BiTaNa2O6 (space group P4/mmm) | PBE | V/N 13.6 Å³/atom
Mg3ZnO4 (space group R-3m) | PBEsol | V/N 9.4 Å³/atom